Computed values

[r²SCAN on r²SCAN+rVV10 geometries] bare GaN(10-10), C atom (bonded to O, and to N and Ga of the surface) of intact adsorbed CO, coverage 1.01 per nm²: Bader charge of C (ground state) = 1.27 e, Bader charge of C (with the core hole, counting its charge) = 0.28 e, adsorbate's gain of Bader electrons with the core hole (which overstates the charge transfer) = 1.26
[r²SCAN ΔSCF on r²SCAN+rVV10 geometries] pristine Cu(110), O atom (in ClMoO2; bonded to Mo, and to 2 Cu of the surface) of the adsorbed product of the step MoO2Cl2 → MoO2Cl* + Cl*, 0.93 nm⁻² coverage (remark: its lab check passed, but had no case like this; not fully relaxed in its magnetic state; the product may have lower forms): core-level O 1s binding energy (from the Fermi level, calibrated to one measured line) = 530.27 eV
[r²SCAN+rVV10] ferroelectric o-phase (Pca21) ZrO2 (001) layer between two grounded Mo (110) contacts, 8 cation planes thick, bcc Mo strained to fit the film, abrupt single-domain model, polarization counted from cubic fluorite, with 1/2 O removed and 1/2 N added for each outermost cation at its top interface, polarized toward the top interface, planes counted from the interface that the polarization points away from (remark: not checked against measurements): mean cation Bader charge in cation plane 7 = 2.66 e, mean cation Bader charge in cation plane 8 = 2.26 e
[transition-state theory with Eckart tunneling on ωB97M-V//ωB97X-D3(BJ)] gas-phase oxidative addition Mo(EtCp)2 + SiH4 → MoH(EtCp)2(SiH3) (remark: this method missed its lab check on rates; spin-contaminated; needs a change of spin, so may be far slower; another path, which needs no crossing of spins, may set the rate; may be far slower at low pressure): log10 of the rate constant in cm³ molecule⁻¹ s⁻¹ (100 °C, singlet path, high-pressure limit) = -19.7, log10 of the rate constant in cm³ molecule⁻¹ s⁻¹ (200 °C, singlet path, high-pressure limit) = -18.4, log10 of the rate constant in cm³ molecule⁻¹ s⁻¹ (300 °C, singlet path, high-pressure limit) = -17.5, log10 of the rate constant in cm³ molecule⁻¹ s⁻¹ (400 °C, singlet path, high-pressure limit) = -16.8
[DFT (r2SCAN)] am-InGaZnO4, O atom (bonded to 1 In, 1 Ga and 1 Zn; 2.84 Å from the defect) at an O vacancy with one H 3.5 Å away (charge -1; as H on metal; the missing O was bonded to 3 In and 1 Zn; the metals nearest to the vacant site are Zn at 1.5 Å, Zn at 1.7 Å, Zn at 1.8 Å, Zn at 2.4 Å and Zn at 3.2 Å) (remark: such values missed their lab check; a learned potential made the glass; metals trap two of the electrons, and in HSE06 such forms are almost never as stable as charge +1; includes a lasting rearrangement of the glass): quadrupole coupling C_Q of ¹⁷O = -3.68 MHz, field-gradient asymmetry η = 0.70
[HISS] α-quartz germanium dioxide, Mg_Ge center, total spin moment of 0 μB in the 0 charge state and 1 μB in the -1 charge state, with a metastable structure in the 0 charge state (remark: it has rearranged away from the named sites; a lower electronic state was found; one vibration describes it poorly; from an extrapolated curve; such barriers missed their lab check, and real ones can be far lower): classical capture barrier from the configuration-coordinate curves (electron capture at charge 0) = 0.07 eV, Marcus capture barrier (electron capture at charge 0) = 0.00 eV, Marcus capture barrier (hole capture at charge -1) = 0.15 eV
[PBEsol on rescaled r²SCAN geometries] molybdenum (Mo) (space group Im-3m, #229), Ta_Mo + N_i defect complex, periodic simulation cell of 108 sites (remark: not checked against measurements): binding energy (of the most stable configuration found, positive if they attract) = 0.237 eV
[LAK on r²SCAN geometries] amorphous In-Ga oxide (In:Ga = 2:1), O atom (of a hydroxyl; neighbours Ga at 1.98 Å (which has 5 O), In at 2.11 Å (6 O), In at 2.22 Å (6 O); H at 1.004 and 2.26 Å; 1.0 Å from the defect) at two interstitial H from a split H2 (charge 0; as one H on metal and a hydroxyl; the metals nearest to either H are In at 1.7 Å, Ga at 2.5 Å, In at 2.7 Å, In at 2.8 Å and In at 3.0 Å) (remark: such values missed their lab check; a learned potential made the glass): quadrupole coupling C_Q of ¹⁷O = -4.86 MHz, field-gradient asymmetry η = 0.22
[DD-PBE0 on HSE06 geometries] monoclinic HfO2 (space group P21/c), Ca on Hf's site next to Ta on Hf's site, charge 0, spin 1/2, about C1 symmetry, nucleus: Ta with 7 O at 1.87 to 2.24 Å, part of the defect, 3.85 Å from the atom with the most spin (remark: this charge is never the stable one): net spin on the atom (in its Voronoi cell) = 0.000 electrons
[DD-RSH-CAM] α-germanium selenide (space group Pnma, #62), Sc_Ge center (remark: this method missed its lab check): highest stable charge = 1 e
[rev-vdW-DF2] bare hexagonal La2O3(0001), ordered monolayer of the sulfonic acid C12H26O3S (R-SO3H → RSO3* + H*, R = dodecyl, H* on a surface anion), 2.99 molecules per nm², 2 per cell (remark: this kind of calculation missed its lab check; includes a rearrangement of the surface): monolayer thickness (from the uncoated surface's top atom to the molecules', not counting H) = 10.7 Å
[hybrid DFT (HSE06)] wurtzite AlN (space group P63mc), Si on Al's site next to a vacancy of N, charge -3, spin 1/2, about Cs symmetry, nucleus: Al with 3 N at 1.91 to 1.93 Å and 1 Si at 2.33 Å, 2.33 Å from the atom with the most spin, mean of 2 alike (remark: the isotropic part lacks core polarization): principal ²⁷Al hyperfine value (smallest in size) = 80.4 MHz, principal ²⁷Al hyperfine value (middle in size) = 82.9 MHz, principal ²⁷Al hyperfine value (largest in size) = 108 MHz
[PBEsol (partly with r²SCAN force constants) + T-matrix and Boltzmann transport] zinc-blende ZnTe, Al_Zn center, q = +1, defect density 1×10²⁰ cm⁻³, without phonon-carrier scattering (remark: the same calculation in r2SCAN missed its lab check on dopants that give free carriers; the defect's scattering is probably a little low): mean phonon-defect scattering rate (0.5 THz) = 0.023 ns⁻¹, mean phonon-defect scattering rate (1 THz) = 0.62 ns⁻¹, mean phonon-defect scattering rate (1.5 THz) = 11 ns⁻¹, mean phonon-defect scattering rate (2 THz) = 23 ns⁻¹
[one-shot HSE06 on r²SCAN+rVV10 orbitals and geometries] a free-standing (101) film of 5 cation layers cut from tetragonal (P42/nmc) Hf0.5Zr0.5O2, indexed on a 3.6 × 3.6 × 5.2 Å cell, Hf and Zr in alternate planes, with 2 × (O replaced by NH) on each face per 45 Å² cell (remark: not checked against measurements; the bare film is only metastable): energy change from the bare film (per O replaced by NH, taking up NH3 and giving off H2O, negative if favorable) = 0.937 eV
[r²SCAN+rVV10] β-Si3N4(0001) surface with 6.0 NH2/nm² and 6.0 NH/nm², reaction N-H* + SiHMe3 → N-SiMe3* + H2 (first ligand exchange), cell area 1.50 nm²: zero-point correction to the activation barrier (from the adsorbed state) = -0.11 eV, zero-point correction to the transition-state energy (relative to the separated reactants) = -0.09 eV, zero-point correction to the adsorption energy before reaction = 0.03 eV, zero-point correction to the reaction energy (from the separated reactants to the separated products) = -0.19 eV
[r²SCAN on HSE06 geometries] α-quartz silica, V_O-S_O complex, charge -1, spin 1/2, about C1 symmetry, nucleus: Si with 3 O at 1.66 to 1.68 Å and 1 Si at 2.37 Å, 2.37 Å from the atom with the most spin (remark: a lower, rearranged state exists): net spin on the atom (in its Voronoi cell) = 0.316 electrons
[r²SCAN+rVV10] galena (lead sulfide) (space group Fm-3m, #225), Mo_Pb center: Bader charge of the Mo atom (defect charge +4) = 1.70 e, Bader charge of the Mo atom (defect charge +3) = 1.62 e, Bader charge of the Mo atom (defect charge +2) = 1.54 e, Bader charge of the Mo atom (defect charge +1) = 1.42 e
[r²SCAN-D4//ωB97X-D3(BJ)] the gas-phase insertion SiH2Cl2 + GeH2 → GeH2ClSiH2Cl (remark: the same calculation in ωB97M-V missed its lab check on activation energies): activation enthalpy at 298 K (from separated reactants, singlet path) = -15.6 kJ/mol
[PBE0-D3(BJ)/SMD//B3LYP-D4] OH⁻-induced Si–Si cleavage of Si(SiH3)(OH)2-SiH3 in water (cluster model for Si), microsolvated by 2 extra waters, 1 mol/L etchant, associative route (remark: this method missed its lab check; the change with temperature is unreliable): log10 of the Eyring rate per bond in s⁻¹ (80 °C, 1 mol/L of etchant) = 5.1
[rev-vdW-DF2] Pt(CH3)2(cod) adsorbed on Pt(111), cod: 1,5-cyclooctadiene: shortest bond from adsorbate Pt to surface Pt = 2.58 Å, shortest bond from adsorbate C to surface Pt = 2.13 Å, longest Pt-C bond length within the adsorbate = 2.32 Å, longest C-C bond length within the adsorbate = 1.54 Å
[ωB97X-D3(BJ)] gaseous LaCl2(OSiMe3)⁺, doublet, cation of: dichloro(trimethylsiloxo)lanthanum: zero-point energy = 3.136 eV
[BEEF-vdW on rescaled rev-vdW-DF2 geometries] outward transport of fluorine atoms at the IrSi (011) facet terminated by silicon, a, b, c labelled so that b < a < c, most weakly bound adatom of the F layer at 5.1 atoms per square nanometre (4 per cell), all other adatoms left adsorbed, from the lowest-energy site between 2.15 and 4.3 Å deep to the lowest-energy site no deeper than 2.15 Å (remark: not checked against measurements; a whole plane shifted sideways, so it may depend on the slab's size): overall barrier (without zero-point energy) = 0.65 eV
[hybrid DFT (HSE06)] rhombohedral yttrium oxyfluoride (space group R-3m, #166), Ir_Y center (remark: the carriers may be the host's own; a charge may not be stable; a further charge may be stable): highest stable charge = 3 e
[DD-RSH-CAM] γ-indium monoselenide, C_i center (remark: a lower state may be missing; this method missed its lab check on levels): zero phonon line (hole capture at charge -1) = 0.75 eV, relaxation energy (hole capture at charge -1) = 0.34 eV, emission peak if radiative (hole capture at charge -1) = 0.42 eV